Computed values

S1 Te3 Zn4 (space group I-42m) by Stillinger-Weber (force field) -> K_0 77 GPa
Nb5 Te1 (space group C2/m), I_{Te}, substituted fraction x = 1/4 by optB88-vdW (remark: doubtful: it includes the strain energy of another functional's geometry) -> substitution energy 1.47 eV
HfZrNb2N4 (space group C2/m), F substituting for N (next to 2 Hf, 3 Nb and 1 Zr), 4.17% F by r2SCAN -> density of states within about 0.4 eV of the Fermi energy 0.276 states/eV per atom
reidite (ZrSiO4) (space group I41/a), Li_{Si}, substituted fraction x = 1/4 by OFR2 -> calculated largest spacing between adjacent energy levels near the Fermi level 3.391 eV, calculated occupied-unoccupied gap 0.000 eV; vs experiment: undoped ZrSiO4 (body-centred tetragonal, I41/amd): band gap = 6.5 eV (approximate)
Zr3Se4 (space group C2/m), (110) surface, 10.4 Å film by r2SCAN -> calculated energy gap 0.00 eV
Br1 C1 Cl1 N2 Pb2 (space group Cm) by AM05 (remark: doubtful: it includes the strain energy of another functional's geometry) -> excess enthalpy over a mechanical mixture of C2/m Pb2CN2Cl2 and C2/m Pb2CN2Br2 1.732 meV atom⁻¹
Ba1 Bi4 Ca1 Sr2 Zn2 (space group Cm) by PET-OMat-S+D3(BJ) (machine-learned potential) -> E_form -0.66 eV atom⁻¹
Sb4 Te3 (space group R-3m), Cr_{Sb} (3-fold site), substituted fraction x = 1/16 by HSE06 -> calculated occupied-unoccupied gap 0.000 eV, M_tot per cell 3 μ_B, maximum site-projected spin moment 3.727 μ_B
La2ZnTiO6 (space group P21/c), Sc substituting for La, 1 in 8 by HSE06 -> a 5.500 Å, unit cell dimension b 5.623 Å, c-axis length 9.581 Å, mean distance between the dopant and its 8 nearest neighbours 2.422 Å, relative change in volume per atom -1.517 %
Sr2CoGe2O7 (space group P-421m), neutral O vacancy (next to 2 Ge), 48-atom cell by RS-DDH -> calculated largest spacing between adjacent energy levels near the Fermi level 4.694 eV, calculated occupied-unoccupied gap 4.694 eV, M_tot per cell 12 μ_B, maximum site-projected spin moment 2.613 μ_B
scheelite-type CaMoO4 (space group I41/a), Se_{O}, substituted fraction x = 1/16 by WC (remark: doubtful: it includes the strain energy of another functional's geometry) -> substitution energy 4.47 eV
Pt4Ni5 (space group I4/mmm), (100) surface, 11.7 Å film by HSEsol -> calculated energy gap 0.00 eV
Mo3 Se8 Ta1 (space group Pmm2), S_{Se} (site 3 of 4), substituted fraction x = 1/16 by r2SCAN+D3(BJ) (remark: doubtful: the cells may differ in a second way, such as a distortion that only some of them made, so their differences needn't come from the stated change) -> density of states within about 0.4 eV of the Fermi energy 0.248 states/eV per atom
Cl4 K1 O1 Os1 (space group P-1) by GAM -> magnetic moment per atom 0.14 μB/atom
(110)-oriented Au1 In1 Zr1 surface (space group F-43m), film 6.8 angstroms in thickness by r2SCAN -> surface energy σ 1.76 J m⁻²
(110)-oriented Co1 Rh8 surface (space group I4/mmm), film 11.3 angstroms in thickness by PBEsol+DMFT (remark: not the ground state) -> calculated energy gap 0.00 eV
(100)-oriented C1 Ca2 Ga1 Ni2 surface (space group Immm), film 6.0 angstroms in thickness by r2SCAN (remark: doubtful) -> density of states within about 0.2 eV of the Fermi energy 0.483 states/eV per atom
ScInTe2 (space group R3m), neutral H interstitial, 28-atom cell by r2SCAN -> density of states within about 0.4 eV of the Fermi energy 0.111 states/eV per atom
B3 Ga1 N3 P1 (space group P3m1) by rev-vdW-DF2 -> hole eff. mass (directional harmonic avg.) 0.372 m_0
Au1 In2 Ni1 Pd1 (space group P3m1) by r2SCAN+rVV10 -> density of states within about 0.4 eV of the Fermi energy 0.438 states/eV per atom
Ca3 Ge2 In3 Ir1 (space group P-62m) by SCAN+rVV10 -> density of states within about 0.2 eV of the Fermi energy 0.597 states/eV per atom
(100)-oriented Au1 Bi2 Ca1 surface (space group I4/mmm), film 11.7 angstroms in thickness by r2SCAN -> workfunction 4.10 eV
(100)-oriented Au1 I7 Pb2 surface (space group P-1), film 17.3 angstroms in thickness by HISS -> calculated smallest direct gap 1.891 eV
(11-20)-oriented Na1 Rh1 Se2 surface (space group R-3m), film 7.6 angstroms in thickness by TM -> valence band maximum below the vacuum level 4.39 eV